Calculated properties

PBEsol on r2SCAN geometries run on additional nickel atom in the amorphous ZrO₂ matrix, charge state q = +2, arithmetic mean over cells (remark: not checked against measurements; a learned potential made the glass; a lower path may be missing; an electronic state is unsure) finished: migration energy barrier to a distance of 10 Å, referenced to the lowest site = 2.51 eV
r2SCAN+rVV10 on r2SCAN geometries run on additional iridium atom in the amorphous Y₂O₃ matrix, charge state q = 0, arithmetic mean over cells (remark: not checked against measurements; a learned potential made the glass) finished: migration energy barrier to a distance of 10 Å, referenced to the lowest site = 3.07 eV
r2SCAN run on single Rh interstitial in amorphous SiOₓ, x = 1.5, charge state q = 0, arithmetic mean over cells (remark: not checked against measurements; the glass is a bond-switching model) finished: migration energy barrier to a distance of 10 Å, referenced to the lowest site = 2.22 eV
r2SCAN+rVV10 on r2SCAN geometries run on ordinary-density a-SiO₂ from a bond-switching model, with one extra Mo atom, charge state q = +1, arithmetic mean over cells (remark: not checked against measurements; the glass is a bond-switching model) finished: migration energy barrier to a distance of 10 Å, referenced to the lowest site = 0.74 eV
DD-PBE0 on r2SCAN geometries run on interstitial Y atom in hydrogenated amorphous silicon containing 10 at.% hydrogen, charge state q = +1, arithmetic mean over cells (remark: not checked against measurements; a learned potential made the glass; an electronic state is unsure; a saddle is unconfirmed; the glass settles at the lowest site, which raises the barrier) finished: migration energy barrier to a distance of 10 Å, referenced to the lowest site = 2.07 eV
DD-PBE0 on r2SCAN geometries run on interstitial Ru solute atom in hydrogenated amorphous silicon carbonitride SiCN:H (39% H), charge state q = 0, arithmetic mean over cells (remark: not checked against measurements; the glass is a bond-switching model; a lower path may be missing) finished: migration energy barrier to a distance of 10 Å, referenced to the lowest site = 2.73 eV
r2SCAN run on additional rhodium atom in the amorphous HfAl₂O₅ matrix, charge state q = +1, arithmetic mean over cells (remark: not checked against measurements; a learned potential made the glass; may be too low, as a lower state was found; a lower path may be missing) finished: migration energy barrier to a distance of 10 Å, referenced to the lowest site = 2.68 eV
PBEsol on r2SCAN geometries run on an extra Zn atom in amorphous SrTiO3, charge +2, mean over cells (remark: not checked against measurements; a learned potential made the glass) finished: migration energy barrier to a distance of 10 Å, referenced to the lowest site = 1.77 eV
HSE06 on r2SCAN geometries run on an extra La atom in hydrogenated amorphous silicon carbonitride (SiCN:H) with 21% H, charge +1, mean over cells (remark: not checked against measurements; the glass is a bond-switching model; the guest binds to a flaw of the glass in some cells; a lower path may be missing; the glass settles at the lowest site, which raises the barrier) finished: migration energy barrier to a distance of 10 Å, referenced to the lowest site = 4.33 eV
r2SCAN run on an extra Rh atom in amorphous SiO2 of ordinary density, built by bond switching, charge +1, mean over cells (remark: not checked against measurements; the glass is a bond-switching model) finished: migration energy barrier to a distance of 10 Å, referenced to the lowest site = 0.70 eV
r2SCAN run on additional molybdenum atom in the amorphous GeSe₂ matrix, charge state q = 0, arithmetic mean over cells (remark: not checked against measurements; a learned potential made the glass; an electronic state is unsure; the guest binds to a flaw of the glass in some cells; a lower path may be missing) finished: migration energy barrier to a distance of 10 Å, referenced to the lowest site = 2.49 eV
DD-PBE0 on r2SCAN geometries run on an extra Ti atom in organosilicate glass (SiCOH) with one methyl group to each Si, charge 0, mean over cells (remark: not checked against measurements; the glass is a bond-switching model; a saddle is unconfirmed; an electronic state is unsure; a lower path may be missing) finished: migration energy barrier to a distance of 10 Å, referenced to the lowest site = 4.29 eV
PBEsol on r2SCAN geometries run on an extra Sr atom in amorphous sp²-bonded BN, charge +2, mean over cells (remark: not checked against measurements; the glass is a bond-switching model; the glass settles at the lowest site, which raises the barrier) finished: migration energy barrier to a distance of 10 Å, referenced to the lowest site = 2.64 eV
r2SCAN+rVV10 on r2SCAN geometries run on additional manganese atom in the amorphous HfSiO₄ matrix, charge state q = +2, arithmetic mean over cells (remark: not checked against measurements; a learned potential made the glass) finished: migration energy barrier to a distance of 10 Å, referenced to the lowest site = 1.75 eV
HSE06 on r2SCAN geometries run on additional tungsten atom in the amorphous Si₃N₄ matrix, charge state q = 0, arithmetic mean over cells (remark: not checked against measurements; a learned potential made the glass; the guest binds to a flaw of the glass in some cells; a saddle is unconfirmed; a lower path may be missing; the glass settles at the lowest site, which raises the barrier) finished: migration energy barrier to a distance of 10 Å, referenced to the lowest site = 5.28 eV
PBEsol on r2SCAN geometries run on additional ruthenium atom in the amorphous TiSi₂O₆ matrix, charge state q = 0, arithmetic mean over cells (remark: not checked against measurements; a learned potential made the glass; an electronic state is unsure; a saddle is unconfirmed; a lower path may be missing) finished: migration energy barrier to a distance of 10 Å, referenced to the lowest site = 1.82 eV
PBEsol on r2SCAN geometries run on an extra Sr atom in porous organosilicate glass (SiCOH) with two methyl groups to three Si, charge +2, mean over cells (remark: not checked against measurements; the glass is a bond-switching model) finished: migration energy barrier to a distance of 10 Å, referenced to the lowest site = 1.40 eV
DD-PBE0 on r2SCAN geometries run on interstitial Co atom in hydrogenated amorphous carbon (a-C:H) containing 36 at.% H, charge state q = 0, arithmetic mean over cells (remark: not checked against measurements; the glass is a bond-switching model; charge or spin leaves the guest in some cells; the glass settles at the lowest site, which raises the barrier; a lower path may be missing) finished: migration energy barrier to a distance of 10 Å, referenced to the lowest site = 2.59 eV